First-principles data

Sc3PdGa2 [P4/mmm] | PET-MAD-S 1.6 (machine-learned potential) | shear modulus (Hill average) 29.33 GPa | Young's modulus (Hill average) 78.23 GPa | elastic constant C11 112.0 GPa | elastic constant C12 53.64 GPa | elastic constant C13 71.60 GPa | elastic constant C33 88.45 GPa
Al₂As₄In₃Sb [Imm2, no. 44] | PET-OMAD-S (machine-learned potential) | shear modulus (Hill average) 25.84 GPa | Young's modulus (Hill average) 66.94 GPa | Poisson's ratio (Hill average) 0.295 | Vickers hardness (empirical estimate) 3.902 GPa | longitudinal speed of sound in a polycrystal 4.211 km/s | transverse speed of sound in a polycrystal 2.271 km/s
CuNi₂Zr [I4/mmm, no. 139] | MACE-MPA-0 (machine-learned potential) | shear modulus (Hill average) 62.01 GPa | Young's modulus (Hill average) 164.2 GPa | elastic constant C11 209.5 GPa | elastic constant C12 116.9 GPa | elastic constant C13 134.3 GPa | elastic constant C33 216.9 GPa
Ca₃Zn₄ [Immm, no. 71] | PET-MAD-S 1.6 (machine-learned potential) | shear modulus (Hill average) 14.22 GPa | Young's modulus (Hill average) 37.43 GPa | Poisson's ratio (Hill average) 0.316 | longitudinal speed of sound in a polycrystal 3.763 km/s | transverse speed of sound in a polycrystal 1.953 km/s | elastic Debye temperature 224.7 K